Calculated properties

When ordered CoGe0.5Si0.5 [No. 4] (biaxial ε∥ = +0.5%, (001) plane) is calculated with SevenNet-0 (machine-learned potential), the cell volume per atom is 12 Å³ per atom.